Simulation summary

## β-Si3N4(0001) (NH2: 6.0 nm⁻², NH: 6.0 nm⁻²), gain peak (mostly the twist of NH2 bonded to two Si) in the infrared difference spectrum (after less before, reacting groups only, field normal to the surface, 20 cm-1 line width) of the step N-MoF5* + NH3 → N-MoF4(NH2)* + HF (earlier: MoF6 binds at N-H and loses F as HF; one surface proton had also moved), lateral cell size 1.5 nm²
r²SCAN+rVV10 results
remark: not checked against measurements; the product may have lower forms
IR intensity gained per cell (single-line equivalent at equal height): 30 km/mol

## low-cristobalite SiO2(101) (single-silanol coverage: 4.9 nm⁻²), gain peak (mostly the O-H stretch of OH bonded to Hf; the higher in wavenumber of 2 such) in the infrared difference spectrum (after less before, reacting groups only, field normal to the surface, 20 cm-1 line width) of the step O-HfCl2(OH)* + H2O → O-HfCl(OH)2* + HCl (earlier: HfCl4 binds at O-H and loses Cl as HCl, then H2O replaces the grafted group's Cl with OH, releasing HCl), lateral cell size 1.6 nm²
r²SCAN+rVV10 results
remark: not checked against measurements; the product may have lower forms
IR intensity gained per cell (single-line equivalent at equal height): 97 km/mol

## adsorbate-free Mo(110), gain peak (mostly the up-and-down vibration of H bonded to three Mo) in the infrared difference spectrum (after less before, reacting groups only, field normal to the surface, 20 cm-1 line width) of the step Me* → CH2* + H* (earlier: Me is adsorbed alone), lateral cell size 1.1 nm²
r²SCAN+rVV10 results
remark: not checked against measurements; the product may have lower forms
IR intensity gained per cell (single-line equivalent at equal height): 1.1 km/mol

## TiN(100) (bare), gain peak (mostly the C-H stretch of CH3 bonded to Si) in the infrared difference spectrum (after less before, reacting groups only, field normal to the surface, 20 cm-1 line width) of the step SiMe3Cl → SiMe3* + Cl*, lateral cell size 1.2 nm²
r²SCAN+rVV10 results
remark: not checked against measurements; the product may have lower forms
IR intensity gained per cell (single-line equivalent at equal height): 5.6 km/mol

## O/Ru(0001) at θ = 1/4 ML, hcp hollow sites, (2×2), gain peak (mostly the umbrella of CH3 bonded to three Ru) in the infrared difference spectrum (after less before, reacting groups only, field normal to the surface, 20 cm-1 line width) of the step AlMe3 → AlMe2* + Me*, lateral cell size 1.0 nm²
r²SCAN+rVV10 results
remark: not checked against measurements; the product may have lower forms
IR intensity gained per cell (single-line equivalent at equal height): 6.7 km/mol

## GaN(10-10) (bare), gain peak (mostly the rock of CH3 bonded to N; the 3rd highest in wavenumber of 4 such) in the infrared difference spectrum (after less before, reacting groups only, field normal to the surface, 20 cm-1 line width) of the step Hf(NMe2)4 → Hf(NMe2)3* + NMe2*, lateral cell size 1.0 nm²
r²SCAN+rVV10 results
remark: not checked against measurements; the product may have lower forms
IR intensity gained per cell (single-line equivalent at equal height): 13 km/mol

## Si(111) with a full monolayer of OH groups in on-top sites, gain peak (mostly the antisymmetric Si-O stretch of O bonded to two Si) in the infrared difference spectrum (after less before, reacting groups only, field normal to the surface, 20 cm-1 line width) of the step O-H* + SiMe3(NMe2) → O-SiMe3* + HNMe2, lateral cell size 1.2 nm²
r²SCAN+rVV10 results
remark: not checked against measurements; an idealized termination; the product may have lower forms
IR intensity gained per cell (single-line equivalent at equal height): 300 km/mol

## amorphous InGaZnO4 surface with 6.9 OH groups per nm², gain peak (mostly the antisymmetric C-H stretch of CH3 bonded to C) in the infrared difference spectrum (after less before, reacting groups only, field normal to the surface, 20 cm-1 line width) of the step O-H* + ZnEt2 → O-ZnEt* + C2H6, lateral cell size 1.2 nm²
r²SCAN+rVV10 results
remark: not checked against measurements; one small patch, and a learned potential made the glass; noisy force constants; the product may have lower forms
IR intensity gained per cell (single-line equivalent at equal height): 35 km/mol

## adsorbate-free Rh(111), gain peak (mostly the C-H stretch of CH bonded to two C and Rh) in the infrared difference spectrum (after less before, reacting groups only, field normal to the surface, 20 cm-1 line width) of the step RuCp2 → Ru(C5H5)* + C5H5*, lateral cell size 1.0 nm²
r²SCAN+rVV10 results
remark: not checked against measurements; the product may have lower forms
IR intensity gained per cell (single-line equivalent at equal height): 1.9 km/mol

## AlN(10-10) (bare), gain peak (mostly the antisymmetric deformation of CH3 bonded to Al and Si) in the infrared difference spectrum (after less before, reacting groups only, field normal to the surface, 20 cm-1 line width) of the step SiMe3(NMe2) → SiMe3* + NMe2*, lateral cell size 0.9 nm²
r²SCAN+rVV10 results
remark: not checked against measurements; the product may have lower forms
IR intensity gained per cell (single-line equivalent at equal height): 3.2 km/mol